First-principles data

According to B3LYP-D4/C-PCM with no outer waters, the [Co(HSO<sub>4</sub>)(H<sub>2</sub>O)<sub>5</sub>]⁺ cation in water (octahedral, quartet, ligand bound by 1 sulfuryl O, protonated at sulfuryl O; ligand, in any protonation state: sulfate) has a bond length from Co to the ligand's sulfuryl O of 2.108 Å, a shortest bond length from Co to water of 2.105 Å and a longest bond length from Co to water of 2.186 Å.